{"formula": "P at the Σ11 (113)[1-10] symmetric tilt grain boundary in fcc Cu", "case": "substituting for Cu, 3.14 solute atoms per nm²", "xc": "r²SCAN + Landauer transport", "remark": "this method missed its lab check on pure metals' clean boundaries; may not be converged", "solute contribution to the specific grain boundary resistance [fΩ m²]": 0.274, "specific resistance [fΩ m²]": 0.339, "electron reflection coefficient R (mean) [%]": 27.7, "specific Landauer conductance (per unit area) [×10¹⁵ S/m²]": 0.8182}